Calculated properties

C₆Si₅Ti (P3m1, no. 156) by r2SCAN+D3(BJ) => lowest optical-branch frequency at the BZ center (negative for an imaginary mode) 92.92 cm⁻¹, mean clamped-ion dielectric constant 8.400, static refractive index n(0) averaged over directions 2.898
intermetallic Ti₃TaRu₄ (P4/mmm, no. 123) by DFT-r2SCAN => cell length a 3.088 angstrom, unit-cell edge length c 12.36 angstrom, mass density 10.27 g/cm^3, average distance from each atom to its closest neighbor 2.665 angstrom
silver tantalum selenide Ag₃TaSe₄ (P4̄3m, no. 215) by PET-MAD-S 1.6+D3(BJ) (machine-learned potential) => bulk modulus B 21 GPa
IrNiCu (P3m1) by WC => theoretical energy gap 0.0 eV
ZrRhNiIn (F-43m) by r2SCAN-L => V/N 17 Å3/atom
AlSe₃TeTlZn (P1, no. 1) by DFT-HSE06 => theoretical energy gap 1.4 eV
magnesium tantalum vanadium arsenide Mg₄TaVAs₆ (Cm, no. 8) by DFT-PBEsol => bulk modulus B 49 GPa
Bi₂S₂Se (R3̄m, no. 166) by TASK (remark: doubtful) => hole effective mass (harmonic mean over directions) 1.448 mₑ